DFT results

formula & space group & measured & functional & remark & mh* (harmonic average over directions) [m_0] \\
\hline
yttrium lutetium aluminum oxide (Y3LuAl2O9) & P31m & - & PBEsol & - & 1.536 \\
InGaAlAs3 & Imm2 & - & PBEsol+SOC & - & 0.068 \\
ordered Rb0.5Na0.5F & P4/mmm & - & LAK & doubtful & 1.986 \\
GeHf2N4 & P21/m & - & LAK & doubtful & 1.334 \\
bismuth telluride (Bi2Te3) & R-3m & hole mass 0.2 m_e (300 K) & r2SCAN+rVV10 & - & 0.157 \\
SnBiSbTe4 & R3m & - & rev-vdW-DF2 & doubtful: the gap is so narrow that the bands may be inverted & 0.076 \\
ordered GeSe0.25S0.75 & R3m & - & LDA & - & 0.385 \\
ordered Bi2S1.5Te1.5 & Cm & - & PBEsol & - & 0.524 \\